{"formula": "a-InGaZnO (In:Ga:Zn = 1:1:4)", "case": "O atom (neighbours Ga at 1.87 Å (which has 4 O), Ga at 2.01 Å (5 O), Zn at 2.06 Å (4 O), Zn at 2.08 Å (4 O)), defect-free, quenched sample 2, 1 eV broadening, energy scale calibrated to ZnO's measured peak", "xc": "r²SCAN with half a core hole", "remark": "such values missed their lab check; a learned potential made the glass", "onset of the O K-edge absorption (where the cross-section reaches 0.25 Mb) [eV]": 532.98, "centroid of the O K-edge absorption (over 528 to 548 eV) [eV]": 538.89, "peak energy of the O K-edge absorption (the only peak) [eV]": 537.2}
{"formula": "a-InGaZnO (In:Ga:Zn = 1:3:2)", "case": "O atom (neighbours Ga at 1.86 Å (which has 4 O), Ga at 1.94 Å (4 O), Zn at 2.17 Å (5 O), In at 2.20 Å (5 O)), defect-free, quenched sample 2, 1 eV broadening, energy scale calibrated to ZnO's measured peak", "xc": "r²SCAN with a full core hole", "remark": "such values missed their lab check; a learned potential made the glass", "onset of the O K-edge absorption (where the cross-section reaches 0.25 Mb) [eV]": 532.90, "centroid of the O K-edge absorption (over 528 to 548 eV) [eV]": 538.71, "peak energy of the O K-edge absorption (1st of 3 peaks) [eV]": 534.6, "peak energy of the O K-edge absorption (2nd of 3 peaks) [eV]": 536.1, "peak energy of the O K-edge absorption (3rd of 3 peaks) [eV]": 537.7}
{"formula": "low-density amorphous InGaZnO4 (5.53 g/cm³)", "case": "O atom (neighbours Ga at 1.83 Å (which has 4 O), Zn at 2.05 Å (5 O), Zn at 2.20 Å (5 O), In at 2.27 Å (6 O); 3.55 Å from the defect) at an O vacancy (charge +2; the missing O was bonded to 1 In, 2 Ga and 1 Zn; nearest metals In at 2.4 Å, Ga at 2.5 Å, Zn at 2.5 Å, Ga at 2.7 Å and Ga at 3.3 Å), 1 eV broadening, energy scale calibrated to ZnO's measured peak", "xc": "LAK with a full core hole on r²SCAN geometries", "remark": "such values missed their lab check; a learned potential made the glass", "onset of the O K-edge absorption (where the cross-section reaches 0.25 Mb) [eV]": 531.49, "centroid of the O K-edge absorption (over 528 to 548 eV) [eV]": 538.62, "peak energy of the O K-edge absorption (1st of 5 peaks) [eV]": 533.6, "peak energy of the O K-edge absorption (2nd of 5 peaks) [eV]": 536.5, "peak energy of the O K-edge absorption (3rd of 5 peaks) [eV]": 538.7, "peak energy of the O K-edge absorption (4th of 5 peaks) [eV]": 541.1}
{"formula": "a-InGaZnO (In:Ga:Zn = 4:1:1)", "case": "random O atom, defect-free", "xc": "LAK with a full core hole on r²SCAN geometries", "remark": "such values missed their lab check; a learned potential made the glass", "onset of the O K-edge absorption (where the cross-section reaches 0.25 Mb, with 1 eV broadening, calibrated to ZnO's measured peak, mean over 32 sites) [eV]": 531.79, "onset of the O K-edge absorption (where the cross-section reaches 0.25 Mb, with 1 eV broadening, calibrated to ZnO's measured peak, lowest of 32 sites) [eV]": 530.98, "onset of the O K-edge absorption (where the cross-section reaches 0.25 Mb, with 1 eV broadening, calibrated to ZnO's measured peak, highest of 32 sites) [eV]": 532.73, "scatter (1σ) of the onset of the O K-edge absorption (over 32 sites) [eV]": 0.45, "onset of the O K-edge absorption (where the cross-section reaches 0.25 Mb, with 1 eV broadening, calibrated to ZnO's measured peak, mean over the 7 sites where it's bonded to 2 In and 1 Ga) [eV]": 531.88, "onset of the O K-edge absorption (where the cross-section reaches 0.25 Mb, with 1 eV broadening, calibrated to ZnO's measured peak, mean over the 3 sites where it's bonded to 2 In, 1 Ga and 1 Zn) [eV]": 531.88}
{"formula": "a-InGaZnO (In:Ga:Zn = 4:2:3)", "case": "O atom (of those within 4 Å) whose 1s level changes most at an O vacancy (charge 0)", "xc": "r²SCAN with half a core hole", "remark": "such values missed their lab check; a learned potential made the glass; some sites may ionize in a larger cell; some sites include a lasting rearrangement of the glass", "onset of the O K-edge absorption (where the cross-section reaches 0.25 Mb, with 1 eV broadening, calibrated to ZnO's measured peak, mean over 15 sites) [eV]": 531.18, "onset of the O K-edge absorption (where the cross-section reaches 0.25 Mb, with 1 eV broadening, calibrated to ZnO's measured peak, lowest of 15 sites) [eV]": 530.58, "onset of the O K-edge absorption (where the cross-section reaches 0.25 Mb, with 1 eV broadening, calibrated to ZnO's measured peak, highest of 15 sites) [eV]": 531.92, "scatter (1σ) of the onset of the O K-edge absorption (over 15 sites) [eV]": 0.42, "centroid of the O K-edge absorption (over 528 to 548 eV, with 1 eV broadening, calibrated to ZnO's measured peak, mean over 15 sites) [eV]": 538.55, "centroid of the O K-edge absorption (over 528 to 548 eV, with 1 eV broadening, calibrated to ZnO's measured peak, lowest of 15 sites) [eV]": 538.02}
{"formula": "non-crystalline Ga2O3", "case": "O atom (neighbours Ga at 1.92 Å (which has 5 O), Ga at 1.96 Å (3 O), Ga at 2.03 Å (5 O), Ga at 2.10 Å (5 O); 3.53 Å from the defect) at an O vacancy (charge 0; the missing O was bonded to 3 Ga; nearest metals Ga at 1.2 Å, Ga at 1.9 Å, Ga at 2.5 Å, Ga at 3.3 Å and Ga at 3.4 Å), 1 eV broadening, energy scale calibrated to ZnO's measured peak", "xc": "r²SCAN with half a core hole", "remark": "such values missed their lab check; a learned potential made the glass; includes a lasting rearrangement of the glass", "onset of the O K-edge absorption (where the cross-section reaches 0.25 Mb) [eV]": 532.66, "centroid of the O K-edge absorption (over 528 to 548 eV) [eV]": 539.60, "peak energy of the O K-edge absorption (1st of 6 peaks) [eV]": 534.5, "peak energy of the O K-edge absorption (2nd of 6 peaks) [eV]": 537.2, "peak energy of the O K-edge absorption (3rd of 6 peaks) [eV]": 539.1, "peak energy of the O K-edge absorption (4th of 6 peaks) [eV]": 541.6}
{"formula": "amorphous indium zinc oxide with an atomic In:Zn ratio of 1:3", "case": "mean spectrum of 8 random O atoms, defect-free, quenched sample 2, 1 eV broadening, energy scale calibrated to ZnO's measured peak", "xc": "r²SCAN with half a core hole", "remark": "such values missed their lab check; a learned potential made the glass", "onset of the O K-edge absorption (where the cross-section reaches 0.25 Mb) [eV]": 531.48, "centroid of the O K-edge absorption (over 528 to 548 eV) [eV]": 538.66, "peak energy of the O K-edge absorption (1st of 2 peaks) [eV]": 534.6, "peak energy of the O K-edge absorption (2nd of 2 peaks) [eV]": 537.6}
{"formula": "a-InGaZnO (In:Ga:Zn = 1:1:2)", "case": "O atom (neighbours Zn at 1.90 Å (which has 3 O), Zn at 1.98 Å (4 O), Zn at 2.00 Å (4 O), In at 2.24 Å (6 O); 2.55 Å from the defect) at an O vacancy (charge +2; the missing O was bonded to 2 In and 2 Zn; nearest metals Zn at 2.1 Å, In at 2.1 Å, In at 2.5 Å, Zn at 2.7 Å and Zn at 3.3 Å), 1 eV broadening, energy scale calibrated to ZnO's measured peak", "xc": "r²SCAN with a full core hole", "remark": "such values missed their lab check; a learned potential made the glass", "onset of the O K-edge absorption (where the cross-section reaches 0.25 Mb) [eV]": 531.71, "centroid of the O K-edge absorption (over 528 to 548 eV) [eV]": 538.72, "peak energy of the O K-edge absorption (1st of 3 peaks) [eV]": 535.1, "peak energy of the O K-edge absorption (2nd of 3 peaks) [eV]": 538.1, "peak energy of the O K-edge absorption (3rd of 3 peaks) [eV]": 545.5}
{"formula": "non-crystalline In2O3", "case": "O atom (neighbours In at 2.06 Å (which has 6 O), In at 2.06 Å (6 O), In at 2.10 Å (6 O)), defect-free, quenched sample 3, 1 eV broadening, energy scale calibrated to ZnO's measured peak", "xc": "r²SCAN with a full core hole", "remark": "such values missed their lab check; a learned potential made the glass", "onset of the O K-edge absorption (where the cross-section reaches 0.25 Mb) [eV]": 531.29, "centroid of the O K-edge absorption (over 528 to 548 eV) [eV]": 538.49, "peak energy of the O K-edge absorption (1st of 2 peaks) [eV]": 533.1, "peak energy of the O K-edge absorption (2nd of 2 peaks) [eV]": 540.2}
{"formula": "a-InGaZnO (In:Ga:Zn = 1:2:1)", "case": "O atom (neighbours Ga at 1.85 Å (which has 5 O), Zn at 1.91 Å (4 O), In at 2.13 Å (7 O)), defect-free, quenched sample 2, 1 eV broadening, energy scale calibrated to ZnO's measured peak", "xc": "LAK with a full core hole on r²SCAN geometries", "remark": "such values missed their lab check; a learned potential made the glass", "onset of the O K-edge absorption (where the cross-section reaches 0.25 Mb) [eV]": 531.81, "centroid of the O K-edge absorption (over 528 to 548 eV) [eV]": 539.04, "peak energy of the O K-edge absorption (1st of 3 peaks) [eV]": 533.7, "peak energy of the O K-edge absorption (2nd of 3 peaks) [eV]": 538.6, "peak energy of the O K-edge absorption (3rd of 3 peaks) [eV]": 547.0}
{"formula": "a-InGaZnO (In:Ga:Zn = 2:2:1)", "case": "O atom (neighbours Ga at 1.83 Å (which has 4 O), In at 2.24 Å (6 O), In at 2.24 Å (6 O)), defect-free, quenched sample 2, 1 eV broadening, energy scale calibrated to ZnO's measured peak", "xc": "r²SCAN with a full core hole", "remark": "such values missed their lab check; a learned potential made the glass", "onset of the O K-edge absorption (where the cross-section reaches 0.25 Mb) [eV]": 531.99, "centroid of the O K-edge absorption (over 528 to 548 eV) [eV]": 538.11, "peak energy of the O K-edge absorption (1st of 3 peaks) [eV]": 533.7, "peak energy of the O K-edge absorption (2nd of 3 peaks) [eV]": 539.1, "peak energy of the O K-edge absorption (3rd of 3 peaks) [eV]": 544.8}
{"formula": "a-InGaZnO (In:Ga:Zn = 5:1:3)", "case": "O atom (of a hydroxyl; neighbours Ga at 1.90 Å (which has 4 O), Zn at 1.99 Å (4 O); H at 0.966 Å; 0.97 Å from the defect) at interstitial H (charge +1; as a hydroxyl; nearest metals Ga at 2.4 Å, Zn at 2.5 Å, Zn at 2.6 Å, Zn at 3.1 Å and Ga at 3.2 Å), 1 eV broadening, energy scale calibrated to ZnO's measured peak", "xc": "r²SCAN with half a core hole", "remark": "such values missed their lab check; a learned potential made the glass; includes a lasting rearrangement of the glass", "onset of the O K-edge absorption (where the cross-section reaches 0.25 Mb) [eV]": 534.35, "centroid of the O K-edge absorption (over 528 to 548 eV) [eV]": 540.23, "peak energy of the O K-edge absorption (1st of 2 peaks) [eV]": 538.0, "peak energy of the O K-edge absorption (2nd of 2 peaks) [eV]": 545.6}
{"formula": "amorphous In-Ga-Zn oxide (In:Ga:Zn = 2:1:1)", "case": "O atom (neighbours Zn at 1.95 Å (which has 4 O), In at 2.22 Å (5 O), In at 2.22 Å (6 O), Zn at 2.34 Å (5 O)), defect-free, quenched sample 4, 1 eV broadening, energy scale calibrated to ZnO's measured peak", "xc": "LAK with a full core hole on r²SCAN geometries", "remark": "such values missed their lab check; a learned potential made the glass", "onset of the O K-edge absorption (where the cross-section reaches 0.25 Mb) [eV]": 531.64, "centroid of the O K-edge absorption (over 528 to 548 eV) [eV]": 537.65, "peak energy of the O K-edge absorption (1st of 2 peaks) [eV]": 533.5, "peak energy of the O K-edge absorption (2nd of 2 peaks) [eV]": 537.7}
{"formula": "a-InGaZnO (In:Ga:Zn = 1:3:6)", "case": "hydroxyl's O at interstitial H (charge +1)", "xc": "r²SCAN with a full core hole", "remark": "such values missed their lab check; a learned potential made the glass; some sites aren't minima in HSE06; some sites include a lasting rearrangement of the glass", "onset of the O K-edge absorption (where the cross-section reaches 0.25 Mb, with 1 eV broadening, calibrated to ZnO's measured peak, mean over the 3 sites where it's bonded to 3 Zn) [eV]": 533.74, "centroid of the O K-edge absorption (over 528 to 548 eV, with 1 eV broadening, calibrated to ZnO's measured peak, mean over 15 sites) [eV]": 539.48, "centroid of the O K-edge absorption (over 528 to 548 eV, with 1 eV broadening, calibrated to ZnO's measured peak, lowest of 15 sites) [eV]": 539.03, "centroid of the O K-edge absorption (over 528 to 548 eV, with 1 eV broadening, calibrated to ZnO's measured peak, highest of 15 sites) [eV]": 539.88, "scatter (1σ) of the centroid of the O K-edge absorption (over 15 sites) [eV]": 0.26, "centroid of the O K-edge absorption (over 528 to 548 eV, with 1 eV broadening, calibrated to ZnO's measured peak, mean over the 3 sites where it's bonded to 1 Ga and 1 Zn) [eV]": 539.55}
{"formula": "amorphous indium gallium oxide with an atomic In:Ga ratio of 3:1", "case": "O atom (neighbours In at 2.12 Å (which has 5 O), In at 2.14 Å (5 O), In at 2.16 Å (6 O), In at 2.34 Å (7 O)), defect-free, quenched sample 1, 1 eV broadening, energy scale calibrated to ZnO's measured peak", "xc": "r²SCAN with half a core hole", "remark": "such values missed their lab check; a learned potential made the glass", "onset of the O K-edge absorption (where the cross-section reaches 0.25 Mb) [eV]": 531.41, "centroid of the O K-edge absorption (over 528 to 548 eV) [eV]": 538.57, "peak energy of the O K-edge absorption (1st of 2 peaks) [eV]": 533.5, "peak energy of the O K-edge absorption (2nd of 2 peaks) [eV]": 539.1}
{"formula": "amorphous indium zinc oxide with an atomic In:Zn ratio of 1:1", "case": "O atom (neighbours Zn at 1.98 Å (which has 4 O), Zn at 2.00 Å (4 O), Zn at 2.06 Å (4 O), In at 2.17 Å (5 O); 2.73 Å from the defect) at an O vacancy (charge 0; the missing O was bonded to 3 In; nearest metals In at 1.8 Å, In at 1.9 Å, In at 2.7 Å, Zn at 3.0 Å and Zn at 3.3 Å), 1 eV broadening, energy scale calibrated to ZnO's measured peak", "xc": "LAK with a full core hole on r²SCAN geometries", "remark": "such values missed their lab check; a learned potential made the glass", "onset of the O K-edge absorption (where the cross-section reaches 0.25 Mb) [eV]": 531.74, "centroid of the O K-edge absorption (over 528 to 548 eV) [eV]": 538.49, "peak energy of the O K-edge absorption (1st of 5 peaks) [eV]": 533.5, "peak energy of the O K-edge absorption (2nd of 5 peaks) [eV]": 535.2, "peak energy of the O K-edge absorption (3rd of 5 peaks) [eV]": 538.7, "peak energy of the O K-edge absorption (4th of 5 peaks) [eV]": 543.0}
{"formula": "a-InGaZnO (In:Ga:Zn = 2:1:2)", "case": "O atom (neighbours Zn at 1.95 Å (which has 4 O), In at 2.06 Å (5 O), In at 2.16 Å (5 O), In at 2.64 Å (6 O)), defect-free, quenched sample 4, 1 eV broadening, energy scale calibrated to ZnO's measured peak", "xc": "r²SCAN with a full core hole", "remark": "such values missed their lab check; a learned potential made the glass", "onset of the O K-edge absorption (where the cross-section reaches 0.25 Mb) [eV]": 531.59, "centroid of the O K-edge absorption (over 528 to 548 eV) [eV]": 538.01, "peak energy of the O K-edge absorption (1st of 3 peaks) [eV]": 533.4, "peak energy of the O K-edge absorption (2nd of 3 peaks) [eV]": 536.4, "peak energy of the O K-edge absorption (3rd of 3 peaks) [eV]": 538.0}